Formula & Symmetry & Theory & Result \\
\hline
Ag2HgSiSe3Te & Cm & DFT-PBEsol & formation energy -0.18 eV/atom \\
Al$_2$Cd$_3$Se$_6$ & R3 & DFT-r2SCAN & volume 27.7 Å³/atom \\
GeSi$_6$C & P3m1 & PET-OMAD-S (machine-learned potential) & formation energy 0.22 eV/atom \\
ordered Ba$_{0.5}$Sr$_{0.5}$AgSb$_{0.25}$As$_{0.75}$ & Cm & AM05 & density of states within about 0.4 eV of the Fermi level 0.065 states/eV per atom \\